[HSE06@PBE] beta-Li2SO4, -2% uniaxial strain along [010]: calculated direct gap Eg,dir = 7.997 eV